DFT results

crystal	symmetry	system	theory	remark	result
non-crystalline InGaZnO4 formed by cooling at 270 kelvin per picosecond	-	O atom (neighbours Ga at 1.99 Å (which has 5 O), In at 2.07 Å (5 O), In at 2.07 Å (4 O); 3.12 Å from the defect) at an O vacancy holding one H (charge +1; as H on metal; the missing O was bonded to 2 In, 1 Ga and 1 Zn; nearest metals In at 2.0 Å, Zn at 2.2 Å, In at 2.8 Å, Ga at 3.3 Å and Ga at 3.5 Å)	r2SCAN ΔSCF	not checked against measurements; a learned potential made the glass; includes a lasting rearrangement of the glass; without the cell's charged background, about 0.2 eV higher per unit of positive charge	O 1s XPS binding energy shift vs. the mean over O atoms in the defect-free film -0.11 eV
titanium(III) nitride	Fm-3m	randomly distributed Cl_N substitutional defects, concentration 24% on the nitrogen sublattice, 12.0 per 100 sites overall	DFT-PBEsol	-	smallest nearest-neighbour separation between chlorine atoms 2.75 Å; minimum Cl–N nearest-neighbor distance 2.73 Å; minimum Cl–Ti nearest-neighbor distance 2.23 Å; smallest nearest-neighbour separation between nitrogen atoms 2.86 Å; minimum N–Ti nearest-neighbor distance 1.92 Å; smallest nearest-neighbour separation between titanium atoms 2.44 Å
cyclo[CCHCHCHCH]* → CHCHCHCHC* on Si-terminated PtSi(011) (b < a < c)	-	-	optB88-vdW//rev-vdW-DF2	the same calculation in rev-vdW-DF2 missed its lab check	transition-state energy relative to the adsorbed reactant 2.06 eV
a vacancy of O at the 180° domain wall on (010) in polar orthorhombic (Pca21) HfO2	-	with the tetragonal pattern kept and the polar layers in register, charge 0, defect at (0.25, 0.75, 0.25) of the non-polar parent's cell, 3-fold O site, one defect per 53 Å² of wall	r2SCAN on r2SCAN+rVV10 geometries	not checked against measurements	domain-wall binding energy of the defect (positive = bound) 0.070 eV; absolute energy difference between the two domains 0.000 eV
a-InGaZnO (In:Ga:Zn = 3:1:1)	-	Ga atom (with a share of the trapped electrons; neighbours O at 1.87, 1.94 and 2.11 Å; nearest metal Zn at 2.33 Å; 1.09 Å from the defect) at an O vacancy holding one H (charge -1; as H on metal; the missing O was bonded to 2 In and 1 Zn; nearest metals Ga at 1.1 Å, Zn at 1.8 Å, Zn at 2.0 Å, In at 3.3 Å and Zn at 3.4 Å)	HSE06 ΔSCF on r2SCAN geometries	not checked against measurements; a learned potential made the glass; it may ionize in a larger cell; metals trap two of the electrons, and in HSE06 such forms are almost never as stable as charge +1; without the cell's charged background, about 0.2 eV higher per unit of positive charge	Ga 2p XPS binding energy shift vs. the mean over Ga atoms in the defect-free film -0.35 eV
O at the coincidence interface of Rh(111) with two sheets of graphene	-	one solute atom per 0.81 nm², matched at 13:16 surface cells, rotated by 13.9°, graphene strained by -1.6% and -1.6%	rev-vdW-DF2	the same calculation in r2SCAN missed its lab check; an idealized interface, with no sites tried inside the graphene	free-surface minus interface segregation energy per solute atom (Rice-Wang, negative = embrittling), with the solute on the Rh fracture surface -0.28 eV
titanium aluminium carbide 312 MAX phase	-	J ∥ [-12-10] on (10-11), single crystal, Fuchs-Sondheimer-type diffuse surfaces with p = 0	r2SCAN + a Boltzmann size-effect model	not checked against measurements; its bulk resistivity comes from a calculation that missed its lab check	ρ(295 K) of a square wire, w = h = 5 nm 36.3 micro-ohm cm; ρ(295 K) of a square wire, w = h = 10 nm 24.1 micro-ohm cm; ρ(295 K) of a square wire, w = h = 20 nm 17.8 micro-ohm cm
a-Al2O3/a-InGaZn4O7 stack	-	Al atom (bonded to 4 O at 1.70 to 1.79 Å; 5.5 Å into the amorphous Al2O3 from the interface) in a stack	r2SCAN ΔSCF on HSE06 geometries	atoms' shifts narrowly missed their lab check; one small model of the interface; the frozen core made Al's shifts 12% off in test molecules	ΔBE(Al 2p) vs. the amorphous Al2O3 interior mean -0.41 eV
gas-phase dissociative electron attachment e⁻ + AlMe2(OiPr) → AlMe2 + OiPr⁻	-	-	CCSD(T)//ωB97X-D3(BJ)	not checked against measurements	thermochemical threshold Eth(0 K) 3.36 eV
non-crystalline SiO2 with 4.1 surface OH groups per square nanometer	-	reaction O-H* + Ru(chd)(CO)3 → O-Ru(CO)3(chd·H)* (Ru(chd)(CO)3 = tricarbonyl(1,3-cyclohexadiene)ruthenium), simulation cell cross-section 1.45 nm²	rev-vdW-DF2//r2SCAN+rVV10	not checked against measurements; one patch of a glass that a learned potential made; the slab has a lower form	energy of the adsorbed products relative to the separated reactants -0.52 eV
niobium disilicide	P6_222	O atoms dispersed at random in the lattice interstices, concentration of 12.2 per 100 host sites	DFT-PBEsol	-	root-mean-square displacement of atoms from their ideal lattice positions 0.24 Å; largest principal strain against the perfect crystal at equal volume (in any cell, uncertain by up to 2 points) 0.6 %; mean number of silicon neighbours around an interstitial 2.1; mean number of niobium neighbours around an interstitial 0.7
substrate-free ZrO2 film 2 cation layers thick, cut parallel to the (010) plane of the non-polar Pbcn crystal	-	clean slab, indexed to a 5.0 × 5.6 × 5.2 Å bulk cell	r2SCAN+rVV10	not checked against measurements; the Pbcn crystal isn't quite a minimum; the film left that phase as it relaxed, and what it became depends on the search	excess normal force per unit width per face along the 5.03 Å cell edge (positive in tension) 0.85 N/m; surface excess stress per side of the slab, at right angles to the 5.03 Å cell axis (negative if compressive) 1.82 N/m; magnitude of the excess shear stress per face along the 5.03 Å cell edge 5.30 N/m
gaseous Mo	-	name: molybdenum atom	ωB97M-V//ωB97X-D3(BJ)	not checked against measurements	adiabatic IP 6.91 eV
Si(111), with one H on each top Si atom	-	etch step (*Si)3SiF + HF(g) + H2O(g) → (*Si)2SiF2 + *SiH + H2O(g) (HF breaking the Si-Si back bond, with H2O as the proton's relay), 1.15 nm² cell	rev-vdW-DF2//r2SCAN+rVV10	not checked against measurements	pre-reaction coadsorption energy of both molecules, negative when bound -0.76 eV
non-crystalline Al2O3 carrying 7.2 OH per nm² of surface	-	O atom (bonded to C, and to Al of the surface) of intact adsorbed acetone, adsorbed at a surface density of 0.90 × 10¹⁴ per cm²	r2SCAN on r2SCAN+rVV10 geometries	one small patch, and a learned potential made the glass; the surface is metastable, as it has a lower form; less sure, as electrons probably drifted into a level that the hole pulls down	Bader charge on core-ionised O, counting the hole's positive charge -0.75 e; core-hole-induced increase in the adsorbate's Bader electron count (overestimates CT) 0.18
a-InGaZnO (In:Ga:Zn = 1:3:6)	-	O atom (bonded to 1 Ga and 2 Zn; to 1 Ga and 3 Zn without the defect; 3.10 Å from the defect) at interstitial H (charge +1; as a hydroxyl; nearest metals Zn at 2.5 Å, Zn at 2.5 Å, In at 2.7 Å, Ga at 2.9 Å and Zn at 3.0 Å)	LAK on r2SCAN geometries	such values missed their lab check; a learned potential made the glass; the structure isn't a minimum in HSE06	electric quadrupole coupling constant C_Q of the O-17 nucleus 3.57 MHz